DFT results

| crystal | system | method | remark | ΔG(separated reactants → adduct IM3) at 25 °C [kJ mol⁻¹] | free energy ΔG at 25 °C of transition state 4 (formation of the Si-F bond) relative to the free reactants [kJ mol⁻¹] | ΔG(separated reactants → adduct Int4) at 25 °C [kJ mol⁻¹] | Gibbs energy of the fifth transition state relative to the separated reactants (Si-Si breaks, 25 °C) [kJ/mol] | Gibbs energy of the fifth intermediate relative to the separated reactants (with the bond broken and a new group on the center, 25 °C) [kJ/mol] | Gibbs energy of the sixth transition state relative to the separated reactants (H transfer, 25 °C) [kJ/mol] |
|---|---|---|---|---|---|---|---|---|---|
| the aqueous cleavage of the Si-Si bond of Si(NH2)3-SiH3 (a cluster model of silicon-rich nitride) by HF | 3 further explicit waters, etchant at 1 mol/L, associative path | ωB97M-V/SMD//B3LYP-D4 | this method missed its lab check | -56.8 | -15.7 | -52.8 | -15.9 | -63.1 | -54.0 |